Simulation summary

formula, space group, case, method, remark, energy of formation [eV]
O8ScTa2Y, "P2, monoclinic", "neutral lithium in an interstitial position, 24-atom supercell, elemental reference states", DFT-PBEsol, -, 0.6
defect chalcopyrite Al2CdS4, "I-4, tetragonal", "neutral aluminum vacancy defect (site 1 of 2), 35-atom supercell, elemental reference states", MACE-MPA-0 (machine-learned potential), -, 5.3
rock salt BrTl, -, "neutral thallium self-interstitial, 32-atom cell, Br-rich growth conditions", PET-OMat-S (machine-learned potential), -, 2.8
herzenbergite (SSn), -, "neutral lithium in an interstitial position, 32-atom cell, S-rich growth conditions", PET-OMat-S (machine-learned potential), doubtful: it includes the strain energy of another functional's geometry, -0.6
W3MoSe4Te4, P3m1, "neutral W-on-Te antisite (site 1 of 4), 36-atom cell, from the pure elements", DFT-PBE, doubtful: it includes the strain energy of another functional's geometry, 4.0
GeSi, "Cm, monoclinic", "neutral silicon vacancy defect (site 4 of 5), 30-atom cell, Ge-rich growth conditions", DFT (LDA), doubtful: it includes the strain energy of another functional's geometry, 3.2
Al3Th, "P6_3/mmc, hexagonal", "neutral antisite thorium on the aluminum sublattice, 24-atom cell, Th-rich growth conditions", PET-OMat-S (machine-learned potential), -, 1.4
LiPd7, Fm-3m, "neutral Pd vacancy (next to 2 Li and 10 Pd), 32-atom cell, Pd-rich", WC, doubtful: it includes the strain energy of another functional's geometry, 1.6
CsKH2F4, I422, "neutral K-on-Cs antisite, under -1.5% of biaxial strain in the (001) plane, 32-atom cell, from the pure elements", DFT-PBEsol, -, -0.2
rock salt InN, "Fm-3m, cubic", "neutral indium vacancy defect, 32-atom cell, N-rich growth conditions", DFT-PBEsol, -, 4.2
vysotskite (PdS), -, "neutral palladium vacancy defect (site 1 of 3), 32-atom cell, Pd-rich growth conditions", DFT-r2SCAN, -, 2.7
BaCaGa4O8, Imm2, "neutral Ga vacancy, 28-atom cell, from the pure elements", PET-OMat-S (machine-learned potential), -, 9.3
BiSb3Te6, P1, "neutral Te vacancy (site 5 of 6), 30-atom cell, from the pure elements", PET-OMAD-S+D3(BJ) (machine-learned potential), -, 1.5
Ge3Si5, "P3m1, trigonal", "neutral germanium vacancy defect (site 1 of 3), 32-atom cell, Si-rich growth conditions", MACE-MPA-0 (machine-learned potential), -, 2.2
Cd4SSeTe2, "R3m, rhombohedral", "neutral antisite tellurium on the sulfur sublattice, 32-atom supercell, elemental reference states", PET-OMat-S (machine-learned potential), -, 0.2
W2Mo2S7Se, P3m1, "neutral W vacancy (next to 3 S and 3 Se), 36-atom cell, from the pure elements", rev-vdW-DF2, -, 5.1
Ag2GeWSe6, R3, "neutral W-on-Ag antisite (site 1 of 2), 30-atom cell, from the pure elements", DFT-PBE, doubtful: it includes the strain energy of another functional's geometry, 0.4
ScTaN2, P63/mmc, "neutral N vacancy, 32-atom cell, from the pure elements", DFT-PBE, -, 4.0
wurtzite AlP, P63mc, "neutral Al vacancy, 36-atom cell, Al-rich", DFT (LDA), doubtful: it includes the strain energy of another functional's geometry, 5.4
skutterudite-type NiP3, -, "neutral phosphorus self-interstitial, 32-atom cell, Ni-rich growth conditions", DFT (LDA), doubtful: it includes the strain energy of another functional's geometry, 2.1
AlAsInP, "P3m1, trigonal", "neutral indium vacancy defect, 36-atom supercell, elemental reference states", DFT-PBE, doubtful, 2.5
Mo2SeTe3, "P-3m1, trigonal", "neutral antisite selenium on the tellurium sublattice (site 1 of 3), 36-atom supercell, elemental reference states", DFT-PBE, doubtful: it includes the strain energy of another functional's geometry, -0.7
Pt3Se5Te, "P3m1, trigonal", "neutral platinum vacancy defect (site 2 of 3), 36-atom supercell, elemental reference states", r2SCAN+D3(BJ), -, 2.8
BaAgBi, P63/mmc, "neutral H interstitial, 24-atom cell, from the pure elements", r2SCAN+D3(BJ), -, 0.5
Fe2Ni3Pt3, "Pmm2, orthorhombic", "neutral iron vacancy defect (site 1 of 2), 32-atom supercell, elemental reference states", SevenNet-0 (machine-learned potential), -, 1.3
Sb4Se3Te3, "P-1, triclinic", "neutral antisite selenium on the tellurium sublattice (6-fold site), 30-atom supercell, elemental reference states", PET-MAD-S 1.6+D3(BJ) (machine-learned potential), -, -0.3
zinc blende CdS, "F-43m, cubic", "neutral cadmium self-interstitial, 32-atom cell, Cd-rich growth conditions", DFT-PBE, -, 2.5
Te2Zr, "P-3m1, trigonal", "neutral zirconium vacancy defect, 27-atom cell, Zr-rich growth conditions", PBE+D3(BJ), -, 4.4
SnSi5C6, P3m1, "neutral H interstitial, 48-atom cell, from the pure elements", MACE-MPA-0+D3(BJ) (machine-learned potential), -, 0.6
Ag3Au3In2, "P2, monoclinic", "neutral antisite silver on the gold sublattice (next to 6 Ag and 6 Au), 32-atom supercell, elemental reference states", DFT-r2SCAN, -, 0.0
hcp Pd, -, "neutral hydrogen in an interstitial position, 36-atom supercell, elemental reference states", DFT-PBEsol, -, -0.3
KNiO9P3, "R3, rhombohedral", "neutral oxygen vacancy defect (site 3 of 3), 28-atom supercell, elemental reference states", DFT-PBE, -, 3.8